Au2 Ga1 Mg8 (#71) | r2SCAN | ε2^inter(0.5 eV) 87 | ε2^inter(0.75 eV) 48 | ε2^inter(1 eV) 27 | ε2^inter(1.25 eV) 20 | ε2^inter(1.5 eV) 25 | ε2^inter(2 eV) 30
Ca1 F2 N2 (#12) | r²SCAN+rVV10 (remark: elastically unstable) | elastic constant C44 -1.0 GPa | elastic constant C55 3.9 GPa | elastic constant C66 20.7 GPa | elastic constant C15 -3.4 GPa | elastic constant C25 3.0 GPa | elastic constant C35 0.0 GPa
La4 Se3 Zn1 (#139) | r²SCAN+rVV10 | spectral extent of optical hyperbolicity 0.00 eV | mean imaginary part of the interband dielectric function from 800 to 2500 nm 22
Cl6 Mn1 Pb1 (#166) | r²SCAN+U+rVV10 | cell volume per atom 25.5 Å^3/atom
normal spinel magnesium orthotitanate (#227) | r2SCAN | m*_DOS (electrons) 17 m₀ | 300 K effective density of conduction-band states NC 1.8e+21 cm^-3 | energy separation to the next conduction band 0.00 eV | mh 2.9 m₀ | hole DOS effective mass 13 m₀ | VB effective density of states at 300 K 1.2e+21 cm^-3
Cu2 Ge2 Pr1 (#139) | r2SCAN | spectral extent of optical hyperbolicity 0.00 eV | mean imaginary part of the interband dielectric function from 800 to 2500 nm 20
Ca1 In2 Sb2 (#166) | r²SCAN+rVV10 | real permittivity ε′ at 633 nm 19 | imaginary relative permittivity (2nk) at 633 nm 9.6
Cu2 F8 La1 Rb1 (#97) | r²SCAN+U | net magnetization 0.00 Bohr magnetons per atom
Cl6 Ga1 Hf1 K1 (#163) | r²SCAN+rVV10 | convex hull distance ΔE_hull 72 meV per atom | cohesive energy Ec 3.96 eV per atom | volumetric mass density 3.16 g/cm^3 | E_form (SOC) -1.902 eV per atom
Ba2 Sn1 Te5 Zn1 (#36) | r²SCAN+rVV10 | N(EF) with SOC 0.18 per eV per atom
Ce2 Ga10 Ni1 (#139) | r2SCAN | net magnetization 0.00 Bohr magnetons per atom
Ba5 Pt2 (#15) | r2SCAN | mean atoms-in-molecules (AIM) basin volume for Ba 39.4 Å³ | mean atoms-in-molecules (AIM) basin volume for Pt 45.7 Å³
Rb2Cu3FeF12 (P1) | r²SCAN+U | convex hull distance ΔE_hull 2 meV per atom | volumetric mass density 3.99 g/cm^3
Cs1 I3 K1 Li1 (#63) | r²SCAN+rVV10 | calculated energy band gap 4.54 eV
KInTi2O6 (C2/c) | r²SCAN shifted to the HSE06 gap | RI (long-wavelength limit) 1.89 | electronic contribution to the dielectric constant 3.59 | refractive index at 589 nm 1.93 | Δn(λ → ∞) 0.065 | birefringence Δn at 589 nm 0.071 | Vd 33
Co15 Cu2 La2 (#166) | r2SCAN | site-resolved magnetic moment (La) -0.22 Bohr magnetons | site-resolved magnetic moment (Cu) 0.04 Bohr magnetons
CsAg2CuS2 (C2/m) | r²SCAN+rVV10 | energy separation between the two highest valence bands 0.06 eV
Fr2 I6 K1 Sb1 (#225) | r²SCAN+SOC | spin-orbit-induced spin splitting in the valence band 0.00 meV | valence-band linear Rashba/Dresselhaus spin-splitting coefficient 0.00 eV Å | spin splitting of the conduction band 0.00 meV | conduction-band spin-splitting constant α 0.00 eV Å
CsYCoS3 (Cmcm) | r2SCAN | Néel temperature TN 61 K | magnetic transition temperature (MFA) 149 K | Weiss temperature -166 K | spin wave (SW) bandwidth WSW 30 meV | spin-wave velocity along the fastest direction 18 km/s | min. magnon speed 1.1 km/s
Li2 P4 Sr3 Zn2 (#164) | r2SCAN | magnitude of CQ(Zn) 2.45 MHz | highest zero-field quadrupole resonance frequency of the Zn nuclei 0.736 MHz
Ga2 Ni6 Tm3 (#229) | r2SCAN | real permittivity ε′ at 633 nm -15 | imaginary relative permittivity (2nk) at 633 nm 30
LiHg3 (P63/mmc) | r2SCAN | resistivity–mean free path product along the worst axis 16.0 ×10⁻¹⁶ Ω m²
Sc2TiZn3 (P4/mmm) | r2SCAN | ε2^inter(3 eV) 12 | ε2^inter(5 eV) 6.4
Br2 H1 Np1 (#194) | r²SCAN+rVV10 | largest sphere-integrated spin magnetic moment 3.31 Bohr magnetons
Ba3Au4Sb4 (C2/m) | r²SCAN+rVV10 | elastic constant C11 103 GPa | elastic constant C12 47.6 GPa | elastic constant C13 35.2 GPa | elastic constant C22 106 GPa | elastic constant C23 33.9 GPa | elastic constant C33 79.4 GPa
Na2Mo2O5(SeO3)2 (C2/c) | r2SCAN | m*_DOS (electrons) 14 m₀ | 300 K effective density of conduction-band states NC 1.3e+21 cm^-3 | energy separation to the next conduction band 0.00 eV | mh 3.1 m₀ | hole DOS effective mass 5.0 m₀ | VB effective density of states at 300 K 2.8e+20 cm^-3
C2 Ga1 V5 (#71) | r2SCAN | unscreened Drude plasma energy 3.23 eV | lowest principal unscreened plasma frequency 2.48 eV | lowest-energy plasmon 22.05 eV | total solar absorptance of an opaque surface 42 % | VLT (10 nm film) 21 % | spectral extent of optical hyperbolicity 0.00 eV
NaPbCl3 (Cmcm) | r²SCAN+rVV10 shifted to the HSE06 gap | lowest photon energy with direct absorption coefficient α_dir ≥ 1 μm⁻¹ 4.62 eV | calculated optical absorption onset relative to Eg 0.38 eV | lowest photon energy with direct absorption coefficient α_dir ≥ 10 μm⁻¹ 4.85 eV | absorption coefficient at 589 nm from direct transitions 0.00 per μm | ideal solar cell efficiency η (thickness L = 0.5 μm, direct absorption) 0.0 %
Br8 K1 Pu1 Sr2 (#10) | r²SCAN+rVV10 | magnetisation μ0M 0.13 T
Nb2 S4 Se2 W1 (#8) | r²SCAN+rVV10 | minimum tungsten–sulfur bond distance d_min 2.41 Å | minimum niobium–sulfur bond distance d_min 2.46 Å | minimum tungsten–selenium bond distance d_min 2.55 Å
Cr1 Cu1 F7 Na2 (#62) | r²SCAN+U | convex hull distance ΔE_hull 6 meV per atom | volumetric mass density 3.57 g/cm^3
Ba3 P14 (#14) | r2SCAN | shear modulus of elasticity 13.2 GPa | tensile modulus 33.3 GPa | Poisson coefficient 0.26 | volumetric mass density 3.18 g/cm^3 | B 22.3 GPa | A^U 0.59